DFT results

HCOOH* → HCOO* + H* on Rh(111) already carrying 6.0 × 10¹⁴ Cl adatoms/cm² (1.01 nm² cell) was studied in harmonic transition-state theory on RPBE//rev-vdW-DF2, where its log10 of the backward rate constant in s⁻¹ (300 °C, per site at unit coverages) equals 9.0.

the reaction C2H2* → 2 CH* on Mo(111) was studied in rev-vdW-DF2 (remark: not checked against measurements), where its reaction energy (each species adsorbed separately) equals 0.10 eV.

Within r2SCAN+rVV10, a cluster of 4 rhodium atoms on the ruthenium (0001) surface with a quarter monolayer of oxygen ordered (2×2) in hcp hollow sites (lowest heaped or upright form) (remark: the slab's magnetism may be an artefact) is found to have a shortest Rh-Rh distance within the cluster of 2.45 Å, a shortest distance to a surface Ru atom of 2.55 Å, a net Bader charge on the cluster of 0.05 e, a net Hirshfeld spin moment on the cluster of 0.0 μB and an adhesion energy against the free cluster frozen in this shape (positive if bound) of 8.38 eV.

Within HSE06 on r2SCAN+rVV10 geometries, a free-standing (001) film of 6 cation layers cut from polar orthorhombic (Pca21) HfO2 (polar axis c, with 2 H2O taken up on each face per 26 Å² cell, faces named by its polarization as cut) (remark: not checked against measurements; the film left that phase as it relaxed, and what it became depends on the search; sensitive to the arrangement of H; the k-mesh can miss a band edge) is found to have an ionisation energy (polarization's positive face) of 7.83 eV, an ionisation energy (polarization's negative face) of 7.82 eV, an electron affinity (polarization's positive face) of 2.06 eV, an electron affinity (polarization's negative face) of 2.05 eV and a computed band gap (counting any surface states) of 5.77 eV.

Within r2SCAN meta-GGA, La_Al in α-Al2O3 (charge 0) (remark: such values missed their lab check) is found to have an initial-state O 1s binding-energy shift from the perfect crystal (mean over 3 atoms 2.1 Å from the defect's centre) of -0.38 eV, an initial-state O 1s binding-energy shift from the perfect crystal (mean over 3 atoms 2.5 Å from the defect's centre) of -0.43 eV, an initial-state O 1s binding-energy shift from the perfect crystal (mean over 3 atoms 2.9 Å from the defect's centre) of 0.33 eV and an initial-state O 1s binding-energy shift from the perfect crystal (mean over 3 atoms 3.1 Å from the defect's centre) of 0.17 eV.

ZrO2 in the tetragonal P42/nmc structure with Sc replacing 6.25% of the cations, charge-balanced by vacancies on 1.56% of the O sites (clamped to the polar phase's (001) plane at -3% biaxial strain, in its own lowest orientation, one quasi-random Zr30Sc2O63 cell) was studied in HSE06 on r2SCAN+rVV10 geometries (remark: not checked against measurements), where its computed band gap (counting any defect levels) equals 5.47 eV.

Within PBE0-D3(BJ), the gas-phase reaction BF(OH)2 → B(OH)2 + F is found to have a B-F distance to the leaving ligand in the reactant of 1.333 Å, a total Wiberg-Mayer bond order to the leaving ligand of 0.92, a relaxed force constant of the bond that breaks of 638 N/m, a Bader charge on the leaving ligand in the reactant of -0.84 e and an electronic dissociation energy to unrelaxed fragments of 698 kJ/mol.

Within HSE06 hybrid DFT, vacant O site near the junction of HfO2 with the (001) surface of Si (2.6 Å into the amorphous HfO2 from interface 2, the lower (001) face of Si against HfO2, at a site bonded to 3 Hf) (remark: one site in one model; a lower structure may be missing; this method missed its lab check) is found to have an effective correlation energy U (charge +1) of 0.27 eV.

Within transition-state theory on optB88-vdW//r2SCAN+rVV10, the reaction [C3H8N]* + HfCp(NMe2)3 → NMe2* + [C3H8N]Hf(C5H5)(NMe2)2* (HfCp(NMe2)3 = (cyclopentadienyl)tris(dimethylamido)hafnium) at a full inhibitor layer of trimethylamine (bound by NMe3 → C3H8N* + ½ H2; 3.4 per nm²), less one molecule per cell, on bare W(110) slab (1.48 nm² cell, gas at 10 Pa) (remark: not checked against measurements; a product has no bond to the surface, and might desorb; with estimated vibrations) is found to have a log10 of the net rate per site in s⁻¹, ignoring competing reactions (150 °C) of -25.7, a log10 of the net rate per site in s⁻¹, ignoring competing reactions (250 °C) of -22.2 and a log10 of the net rate per site in s⁻¹, ignoring competing reactions (350 °C) of -19.7.

A Zn atom (bonded to 4 O; 3.03 Å from the defect) at interstitial H (charge +1; as a hydroxyl; nearest metals Zn at 2.2 Å, Zn at 2.3 Å, In at 2.7 Å, In at 2.8 Å and Zn at 2.9 Å) in amorphous indium-zinc oxide (1:3 In:Zn) was studied in HSE06 on r2SCAN geometries (remark: such values missed their lab check; a learned potential made the glass), where its quadrupole coupling C_Q of ⁶⁷Zn equals 22.5 MHz.

Within rev-vdW-DF2, Al(CH3CH(CH2)CH3)I2 adsorbed on Al-terminated Al3Ta(110) is found to have a shortest bond from adsorbate Al to surface Ta of 2.79 Å, a shortest bond from adsorbate Al to surface Al of 2.99 Å, a shortest bond from adsorbate I to surface Al of 2.75 Å, a Al-C bond length within the adsorbate of 2.00 Å, a longest C-C bond length within the adsorbate of 1.54 Å and a longest Al-I bond length within the adsorbate of 2.87 Å.

Within ωB97M-V/SMD//B3LYP-D4 with 12 explicit outer waters, the aqueous acid–base equilibrium [Cd(OH)2(H2O)4] ⇌ [Cd(OH)3(H2O)2]⁻ + H⁺ + H2O (remark: this method missed its lab check; the method's mean absolute error on like measurements is 1.6 log units) is found to have a pKa at 25 °C of 13.5 and a standard Gibbs energy of reaction at 25 °C of 77.2 kJ/mol.

An O atom (bonded to 2 In and 1 Zn; 3.79 Å from the defect) at interstitial H (charge -1; as a hydroxyl; nearest metals Ga at 2.4 Å, Ga at 2.5 Å, Ga at 2.7 Å, In at 2.8 Å and Ga at 2.9 Å) in amorphous InGaZnO4 was studied in HSE06 on r2SCAN geometries (remark: such values missed their lab check; a learned potential made the glass; it may ionize in a larger cell; metals trap two of the electrons, and in HSE06 such forms are almost never as stable as charge +1), where its quadrupole coupling C_Q of ¹⁷O equals 5.05 MHz.

The reaction InCH3(g) → InCH3* (adsorption of a growth species) on unpassivated, adsorbate-free Si(001) surface, 2×1 (2.36 nm² cell) was studied in r2SCAN+rVV10 (remark: not checked against measurements), where its adsorption energy (negative if bound) equals -2.33 eV.

Within rev-vdW-DF2, the reaction Ir(EtCp)(cod)* → Ir(cyclo[CCH2CH2CHCHCH2CH2CH])(EtCp)* + H* on Ir(111) precovered with 1.2 (EtCp) per nm² (1.61 nm² cell, cod: 1,5-cyclooctadiene) is found to have a C-H distance in the transition state (breaking bond) of 1.68 Å, a magnitude of the transition state's imaginary frequency (rigid slab) of 826 cm-1, a net Bader charge on the adsorbate in the transition state of 0.05 e and a zero-point correction to the forward barrier of -0.17 eV.

Within LAK on r2SCAN geometries, an O atom (bonded to 3 In at 2.08 to 2.11 Å) in amorphous indium-zinc oxide (5:1 In:Zn) (defect-free, quenched sample 2) (remark: such values missed their lab check; a learned potential made the glass) is found to have a quadrupole coupling C_Q of ¹⁷O of 4.10 MHz.

Within r2SCAN+rVV10, rhodium cluster (n = 4) on a bare TaC(100) substrate (lowest form found, unreacted with the surface) (remark: this method missed its lab check) is found to have a binding energy per atom against isolated adatoms (positive if bound) of 0.47 eV, an energy to detach one atom as an isolated adatom of 0.55 eV, an energy per atom relative to the bulk metal of 0.59 eV, a binding energy per atom against free atoms (positive if bound) of 5.19 eV and an energy to split into adsorbed clusters of 2 and 2 atoms of 0.61 eV.

Within harmonic transition-state theory on rev-vdW-DF2, CH3OH_ads → CH2OH_ads + H_ads on silicon-terminated NiSi2(111) (remark: this method missed its lab check on barriers) is found to have a log10 of the forward rate constant in s⁻¹ (200 °C) of -3.7, a log10 of the forward rate constant in s⁻¹ (300 °C) of -0.8, a log10 of the forward rate constant in s⁻¹ (400 °C) of 1.2, a log10 of the backward rate constant in s⁻¹ (300 °C, per site at unit coverages) of -2.7 and a log10 of the reaction probability per collision from the gas (300 °C) of -13.2.

P_Al in AlSb (with the pure elements as reservoirs) was studied in HSE06 hybrid DFT (remark: not checked against measurements), where its formation energy with Fermi level in mid gap equals 2.35 eV, its most stable charge with Fermi level in mid gap equals 0.00 e, its formation energy with Fermi level at valence band top (charge +2) equals 1.29 eV, its formation energy with Fermi level at valence band top (charge +1) equals 1.62 eV, its formation energy with Fermi level at valence band top (charge 0) equals 2.35 eV and its formation energy with Fermi level at valence band top (charge -1) equals 3.95 eV.

Within HSE06 hybrid DFT, Pt_i in beta-Si3N4 (in its lowest form at each charge) (remark: the supercell may bias an open shell's anisotropy; not checked against measurements) is found to have a slope of the formation energy with tensile biaxial strain in the (001) plane (charge +1, Fermi level at the valence band top) of -108 meV/%, a slope of the formation energy with tensile strain under uniaxial stress along [100] (charge +1, Fermi level at the valence band top, minimum over orientations) of -104 meV/% and a slope of the formation energy with tensile strain under uniaxial stress along [100] (charge +1, Fermi level at the valence band top, maximum over orientations) of 51 meV/%.

Within r2SCAN meta-GGA, C_O in monoclinic Ga2O3 (on the O site with 3 Ga neighbours at a mean 1.87 Å, net spin 0 μB at charge 0 and 1 μB at charge -1) (remark: one vibration describes it poorly; from an extrapolated curve; such barriers missed their lab check, and real ones can be far lower) is found to have a classical capture barrier from the configuration-coordinate curves (electron capture at charge 0) of 0.48 eV and a Marcus capture barrier (electron capture at charge 0) of 0.28 eV.

Within RPBE-D3//r2SCAN+rVV10, MoF6 on fluorinated wurtzite ZnO(10-10) with 11.9 F/nm² (coverage 0.75 per nm², intact) (remark: not checked against measurements; partly dissociated, with a bond stretched by over 18%; the surface is metastable, as it has a lower form; at best metastable, as a reacted form is lower in r2SCAN+rVV10; a bond of the surface opens) is found to have an adsorption energy (negative if bound) of -0.02 eV.

Within scalar-relativistic ωB97M-V, the isolated neutral Tl–Tl diatomic system (lowest electronic state found, relative to the separate atoms) (remark: not checked against measurements; lacks spin-orbit coupling, which matters here) is found to have an interaction energy (2 Å apart) of 5.354 eV, an interaction energy (2.2 Å apart) of 1.684 eV, an interaction energy (2.4 Å apart) of 0.099 eV and an interaction energy (2.6 Å apart) of -0.523 eV.

an isolated neutral S–Ca atom pair (lowest electronic state found, spin-unrestricted) was studied in scalar-relativistic ωB97M-V (remark: unlike r2SCAN's), where its net number of unpaired spins (0.7 Å apart) equals 2, its net number of unpaired spins (1.1 Å apart) equals 0.00 and its net number of unpaired spins (1.3 Å apart) equals 0.00.

Within r2SCAN meta-GGA, Ni2ZnGe in Fm-3m (remark: not checked against measurements) is found to have a share of the Fermi surface area (open sheets) of 86 % and a share of the Fermi surface area (closed hole pockets) of 14 %.

Within HSE06 on r2SCAN+rVV10 geometries, polar Pca2₁ ZrO2 containing Mg on 3.12% of cation sites together with compensating O-site vacancies on 1.56% of O sites ((001) film at +2% biaxial strain, one quasi-random Zr31MgO63 cell, uniform polarization reversal with oxygen crossing the cation planes, through Pbcm) (remark: not checked against measurements) is found to have a switching barrier of 172.9 meV per formula unit.

TiN(001)/a-Ta2O5/TiN(001) stack with an interstitial O (1.9 Å from the electrode's outer plane at interface 1, 8.6×10¹³ per cm²) was studied in GGA-PBEsol (remark: one site in one model; the defect moves or rebonds away from this site; another form of the defect shifts it differently; the oxide holds a little charge at the Fermi level; only its sign was checked against measurements), where its shift of the electron barrier (positive if the effective work function rises) equals 0.02 eV.

a free-standing (0001) film of 6 cation layers cut from wurtzite (P63mc) GaN (2×2 cell, with 3 × (F⁻ added on the positive face and H⁺ added on the negative face) per 35 Å² cell) was studied in r2SCAN+rVV10 (remark: not checked against measurements), where its spacing between cation layers 1 and 2 (counted from the polarization's positive face) equals 2.591 Å, its spacing between cation layers 2 and 3 (counted from the polarization's positive face) equals 2.593 Å, its spacing between cation layers 3 and 4 (counted from the polarization's positive face) equals 2.592 Å, its spacing between cation layers 4 and 5 (counted from the polarization's positive face) equals 2.593 Å and its spacing between cation layers 5 and 6 (counted from the polarization's positive face) equals 2.600 Å.

a metal–ferroelectric–metal stack (P4mm KNbO3 (001) film, NiAl (001) electrodes with Ni termination, short-circuited) (17 cation planes thick, ending in NbO2, CsCl-type NiAl strained to fit the film, abrupt single-domain model) was studied in r2SCAN+rVV10 (remark: not checked against measurements), where its lower principal strain of the electrode to fit the film (positive if tensile) equals -1.7 % and its higher principal strain of the electrode to fit the film (positive if tensile) equals -1.7 %.

Within transition-state theory on PBE0-D3(BJ), the gas-phase reaction BCl2(StBu) → BCl2(SH) + Me2C=CH2 (remark: not checked against measurements) is found to have a log10 of the high-pressure rate constant in s⁻¹ (200 °C) of -8.1, a log10 of the high-pressure rate constant in s⁻¹ (300 °C) of -4.2 and a log10 of the high-pressure rate constant in s⁻¹ (400 °C) of -1.4.

Within GGA-PBEsol, CaHfO3 (perovskite) ((110) film at +2% biaxial strain, space group Pnma, pseudocubic axes a ≤ b, single domain at 0 K and fixed strain) (remark: not checked against measurements) is found to have a lowest principal static permittivity of 25.5, a middle principal static permittivity of 26.5 and a highest principal static permittivity of 60.6.

CHCHCHCHCH adspecies on the Si termination of TaSi2(10-12) was studied in rev-vdW-DF2, where its net Bader charge on the adsorbate equals -2.07 e, its work function change on adsorption (one adsorbate per 1.53 nm²) equals -0.48 eV and its highest harmonic wavenumber of the adsorbate equals 3036 cm-1.